First-principles data

formula & space group & functional & result \\
\hline
O₃Sr₂Y & Immm & r2SCAN+rVV10 & interfacial adhesion work W_adh with Mg(0001) at the r²SCAN+rVV10 level 1.25 J m-2 \\
V2C & Pbcn & r2SCAN+rVV10 & interfacial adhesion work W_adh with Mg(0001) at the r²SCAN+rVV10 level 2.68 J m-2 \\
MgTe₄Zn₃ & I4̄2m & r2SCAN+rVV10 & interfacial adhesion work W_adh with Mg(0001) at the r²SCAN+rVV10 level 0.63 J m-2; interface energy with Mg(0001) (r2SCAN+rVV10) 0.51 J m-2; ratio of work of adhesion to work of cohesion for the interface with Mg(0001) (DFT, r2SCAN+rVV10) 0.447 \\
eta-Hf3N2 & R-3m & r2SCAN+rVV10 & interfacial adhesion work W_adh with Mg(0001) at the r²SCAN+rVV10 level 1.75 J m-2; interface energy with Mg(0001) (r2SCAN+rVV10) 1.03 J m-2; ratio of work of adhesion to work of cohesion for the interface with Mg(0001) (DFT, r2SCAN+rVV10) 1.235 \\
Ga₄GeSb₂Se & I4̄2m & r2SCAN+rVV10 & interfacial adhesion work W_adh with Mg(0001) at the r²SCAN+rVV10 level 1.03 J m-2 \\